cubic Mn (elemental manganese) (space group Im-3m); r²SCAN; ħω_p: 5.94 eV; root-mean-square Fermi velocity: 5.36 ×10⁵ m/s; resistivity–mean free path product (ρλ): 7.68 ×10⁻¹⁶ Ω m²
monoclinic Mg2Rh4Zn3 (space group C2/m); r²SCAN; ħω_p: 4.09 eV; root-mean-square Fermi velocity: 4.48 ×10⁵ m/s; resistivity–mean free path product (ρλ): 15.1 ×10⁻¹⁶ Ω m²; minimum plasma energy ħω_p: 3.54 eV; maximum Drude plasma frequency: 4.62 eV; product of resistivity and electron mean free path along the most favourable axis: 12.9 ×10⁻¹⁶ Ω m²
tetragonal PdPt9Cu2 (space group P4/mmm); r²SCAN; ħω_p: 5.53 eV; root-mean-square Fermi velocity: 4.34 ×10⁵ m/s; resistivity–mean free path product (ρλ): 7.86 ×10⁻¹⁶ Ω m²; minimum plasma energy ħω_p: 5.09 eV; maximum Drude plasma frequency: 5.74 eV; product of resistivity and electron mean free path along the most favourable axis: 7.42 ×10⁻¹⁶ Ω m²
tetragonal Nb2FeB2 (space group P4/mbm); r²SCAN; ħω_p: 3.03 eV; root-mean-square Fermi velocity: 3.47 ×10⁵ m/s; resistivity–mean free path product (ρλ): 20.7 ×10⁻¹⁶ Ω m²; minimum plasma energy ħω_p: 2.95 eV; maximum Drude plasma frequency: 3.18 eV; product of resistivity and electron mean free path along the most favourable axis: 19.4 ×10⁻¹⁶ Ω m²
monoclinic Mn2NbSe6 (space group C2/m); r2SCAN+rVV10; ħω_p: 1.85 eV; root-mean-square Fermi velocity: 2.94 ×10⁵ m/s; resistivity–mean free path product (ρλ): 48.0 ×10⁻¹⁶ Ω m²; minimum plasma energy ħω_p: 1.04 eV; maximum Drude plasma frequency: 2.76 eV; product of resistivity and electron mean free path along the most favourable axis: 24.9 ×10⁻¹⁶ Ω m²
trigonal Ba2CuTaS6 (space group P-3m1); r²SCAN; ħω_p: 1.38 eV; root-mean-square Fermi velocity: 2.39 ×10⁵ m/s; resistivity–mean free path product (ρλ): 66.9 ×10⁻¹⁶ Ω m²; minimum plasma energy ħω_p: 0.86 eV; maximum Drude plasma frequency: 1.57 eV; product of resistivity and electron mean free path along the most favourable axis: 53.0 ×10⁻¹⁶ Ω m²
tetragonal YNi3Si3 (space group I4/mmm); r²SCAN; ħω_p: 4.91 eV; root-mean-square Fermi velocity: 5.84 ×10⁵ m/s; resistivity–mean free path product (ρλ): 12.4 ×10⁻¹⁶ Ω m²; minimum plasma energy ħω_p: 3.26 eV; maximum Drude plasma frequency: 5.55 eV; product of resistivity and electron mean free path along the most favourable axis: 9.72 ×10⁻¹⁶ Ω m²
cubic ScZrPdPt (space group F-43m); r²SCAN; ħω_p: 5.26 eV; root-mean-square Fermi velocity: 4.95 ×10⁵ m/s; resistivity–mean free path product (ρλ): 9.04 ×10⁻¹⁶ Ω m²
Ba2CuZn6Ga (space group R-3m); r²SCAN; ħω_p: 3.19 eV; root-mean-square Fermi velocity: 4.40 ×10⁵ m/s; resistivity–mean free path product (ρλ): 22.2 ×10⁻¹⁶ Ω m²; minimum plasma energy ħω_p: 2.94 eV; maximum Drude plasma frequency: 3.30 eV; product of resistivity and electron mean free path along the most favourable axis: 21.9 ×10⁻¹⁶ Ω m²
RbFeZrS3 (space group Cmcm); r²SCAN; ħω_p: 1.00 eV; root-mean-square Fermi velocity: 1.98 ×10⁵ m/s; resistivity–mean free path product (ρλ): 120 ×10⁻¹⁶ Ω m²; minimum plasma energy ħω_p: 0.08 eV; maximum Drude plasma frequency: 1.46 eV; product of resistivity and electron mean free path along the most favourable axis: 62.3 ×10⁻¹⁶ Ω m²
tetragonal TaNbSi2Sb2 (space group P4mm); r²SCAN; ħω_p: 2.35 eV; root-mean-square Fermi velocity: 4.80 ×10⁵ m/s; resistivity–mean free path product (ρλ): 45.4 ×10⁻¹⁶ Ω m²; minimum plasma energy ħω_p: 2.30 eV; maximum Drude plasma frequency: 2.38 eV; product of resistivity and electron mean free path along the most favourable axis: 42.8 ×10⁻¹⁶ Ω m²
tetragonal V3Si2 (space group P4/mbm); r²SCAN; ħω_p: 2.55 eV; root-mean-square Fermi velocity: 2.37 ×10⁵ m/s; resistivity–mean free path product (ρλ): 19.6 ×10⁻¹⁶ Ω m²; degree of spin polarization of the current: 34 %
cubic CrMnFeAs (space group F-43m); r²SCAN; ħω_p: 1.77 eV; root-mean-square Fermi velocity: 2.26 ×10⁵ m/s; resistivity–mean free path product (ρλ): 45.6 ×10⁻¹⁶ Ω m²; degree of spin polarization of the current: 72 %
PdPt2Cu (space group Imma); r²SCAN; ħω_p: 6.66 eV; root-mean-square Fermi velocity: 5.35 ×10⁵ m/s; resistivity–mean free path product (ρλ): 6.51 ×10⁻¹⁶ Ω m²; minimum plasma energy ħω_p: 6.20 eV; maximum Drude plasma frequency: 7.22 eV; product of resistivity and electron mean free path along the most favourable axis: 5.80 ×10⁻¹⁶ Ω m²
rhombohedral LaPd4CuSb2 (space group R-3m); r²SCAN; ħω_p: 4.16 eV; root-mean-square Fermi velocity: 5.22 ×10⁵ m/s; resistivity–mean free path product (ρλ): 15.8 ×10⁻¹⁶ Ω m²; minimum plasma energy ħω_p: 1.91 eV; maximum Drude plasma frequency: 4.91 eV; product of resistivity and electron mean free path along the most favourable axis: 11.6 ×10⁻¹⁶ Ω m²
cubic Ra2BiIrO6 (space group Fm-3m); r²SCAN; ħω_p: 0.95 eV; root-mean-square Fermi velocity: 1.41 ×10⁵ m/s; resistivity–mean free path product (ρλ): 85.6 ×10⁻¹⁶ Ω m²; degree of spin polarization of the current: -100 %
L21 TbAu2In; r²SCAN; ħω_p: 6.43 eV; root-mean-square Fermi velocity: 9.41 ×10⁵ m/s; resistivity–mean free path product (ρλ): 11.8 ×10⁻¹⁶ Ω m²
monoclinic Ru2Si (space group Cm); r²SCAN; ħω_p: 3.77 eV; root-mean-square Fermi velocity: 3.36 ×10⁵ m/s; resistivity–mean free path product (ρλ): 13.1 ×10⁻¹⁶ Ω m²; minimum plasma energy ħω_p: 2.23 eV; maximum Drude plasma frequency: 5.20 eV; product of resistivity and electron mean free path along the most favourable axis: 7.73 ×10⁻¹⁶ Ω m²
Ca2AuZn5 (space group Cmcm); r²SCAN; ħω_p: 4.34 eV; root-mean-square Fermi velocity: 5.76 ×10⁵ m/s; resistivity–mean free path product (ρλ): 16.4 ×10⁻¹⁶ Ω m²; minimum plasma energy ħω_p: 3.44 eV; maximum Drude plasma frequency: 4.74 eV; product of resistivity and electron mean free path along the most favourable axis: 14.0 ×10⁻¹⁶ Ω m²
MgZr6Zn23 (space group Fm-3m); r²SCAN; ħω_p: 2.36 eV; root-mean-square Fermi velocity: 3.75 ×10⁵ m/s; resistivity–mean free path product (ρλ): 37.0 ×10⁻¹⁶ Ω m²
hexagonal Nb4InC2O (space group P-6m2); r²SCAN; ħω_p: 4.64 eV; root-mean-square Fermi velocity: 5.72 ×10⁵ m/s; resistivity–mean free path product (ρλ): 13.6 ×10⁻¹⁶ Ω m²; minimum plasma energy ħω_p: 2.09 eV; maximum Drude plasma frequency: 5.49 eV; product of resistivity and electron mean free path along the most favourable axis: 9.91 ×10⁻¹⁶ Ω m²
cubic Y3ZrO (space group Pm-3m); r²SCAN; ħω_p: 2.35 eV; root-mean-square Fermi velocity: 2.62 ×10⁵ m/s; resistivity–mean free path product (ρλ): 24.8 ×10⁻¹⁶ Ω m²
trigonal Ba3ScTe2O9 (space group P-3m1); r²SCAN; ħω_p: 2.02 eV; root-mean-square Fermi velocity: 4.46 ×10⁵ m/s; resistivity–mean free path product (ρλ): 54.5 ×10⁻¹⁶ Ω m²; minimum plasma energy ħω_p: 1.23 eV; maximum Drude plasma frequency: 2.31 eV; product of resistivity and electron mean free path along the most favourable axis: 42.2 ×10⁻¹⁶ Ω m²
orthorhombic V9Cu (space group Cmmm); r²SCAN; ħω_p: 5.75 eV; root-mean-square Fermi velocity: 3.59 ×10⁵ m/s; resistivity–mean free path product (ρλ): 5.86 ×10⁻¹⁶ Ω m²; minimum plasma energy ħω_p: 3.80 eV; maximum Drude plasma frequency: 6.93 eV; product of resistivity and electron mean free path along the most favourable axis: 4.01 ×10⁻¹⁶ Ω m²